Computed values

ωB97X-D3(BJ) predicts that gaseous MoO(OSi(CH3)(OSiH3)2)F3 has a dipole moment of 4.00 D.
PBEsol + non-self-consistent spin-orbit coupling gives a freestanding 1.13 nm (111) film of platinum in Fm-3m, no. 225 (5 monolayers, 300 K, transport along [1-21]) (remark: not checked against measurements) a ballistic conductance per width (Fermi level shifted by -0.2 eV) of 22.8 G₀/nm, a ballistic conductance per width (Fermi level shifted by -0.1 eV) of 24.8 G₀/nm, a ballistic conductance per width (Fermi level shifted by +0.1 eV) of 19.4 G₀/nm and a ballistic conductance per width (Fermi level shifted by +0.2 eV) of 17.8 G₀/nm.
r²SCAN predicts that an As-for-N substitution in β-silicon nitride (site N 6h, charge 0, relaxed off-site As) has an on-site force constant of As (softest direction) of 9.8 eV/Å², an on-site force constant of As (intermediate direction) of 23.1 eV/Å² and an on-site force constant of As (stiffest direction) of 35.0 eV/Å².
r²SCAN gives an O atom (bonded to 3 In and 1 Zn; 3.23 Å from the defect) at an O vacancy (charge +2; the missing O was bonded to 3 In and 1 Zn; nearest metals Zn at 2.1 Å, In at 2.5 Å, In at 2.8 Å, In at 2.9 Å and Zn at 3.2 Å) in amorphous oxide with a metal composition of In:Ga:Zn = 5:1:3 (remark: not checked against measurements; a learned potential made the glass; includes a lasting rearrangement of the glass; without the cell's charged background, about 0.2 eV higher per unit of positive charge; with the core hole its sign may differ) an initial-state O 1s binding-energy shift (relative to its element's mean in the defect-free film) of 0.15 eV and an initial-state O 1s binding-energy shift (relative to the same atom without the defect) of -0.07 eV.
RPBE//r2SCAN+rVV10 gives the etch step *Sr + *OH + HF(g) + NH3(g) → *Sr-F + H2O(g) + NH3(g) (HF turning OH into H2O, with NH3 as the proton's relay, with its F going to Sr) on hydroxylated tetragonal SrTiO3(001), SrO-ended, with 3.3 OH that bridge two Sr and 3.3 lattice OH per nm² (1.21 nm² surface cell) (remark: not checked against measurements; a barrierless path may exist; a higher saddle may lie on the way; the saddle covers only a later part of the step; the saddle covers only part of the step; the saddle may be that of another motion; the surface is metastable, as it has a lower form) a reverse barrier (from the adsorbed products) of 0.41 eV.
r2SCAN+rVV10 predicts that antipolar orthorhombic (Pbca) ZrO2 with Sc on 3.12% of the cation sites and F on 1.56% of the anion sites (stress-free, one quasi-random Zr31ScO63F cell) (remark: not checked against measurements) has a calculated band gap (counting any defect levels) of 4.35 eV.
ωB97M-V//r2SCAN+rVV10 gives SiF2 on am-SiO2 with a surface OH concentration of 4.1×10¹⁴ cm⁻² (molecular adsorbate, areal density 0.69 nm⁻²) (remark: the same calculation in r2SCAN+rVV10 missed its lab check; one small patch, and a learned potential made the glass; the surface is metastable, as it has a lower form; at best metastable, as a reacted form is lower in r2SCAN+rVV10) an adsorption energy (negative if bound) of -0.74 eV.
HSE06 on r2SCAN geometries predicts that a Ga atom (bonded to 4 O; 3.58 Å from the defect) at an O vacancy holding two H (charge +2; as one H on metal and a hydroxyl; the missing O was bonded to 2 Ga and 1 Zn; nearest metals Ga at 1.7 Å, Zn at 1.9 Å, Ga at 2.5 Å, Ga at 3.1 Å and In at 3.5 Å) in amorphous In-Ga-Zn oxide (In:Ga:Zn = 1:3:2) (remark: such values missed their lab check; a learned potential made the glass) has a quadrupole coupling C_Q of ⁷¹Ga of 17.9 MHz.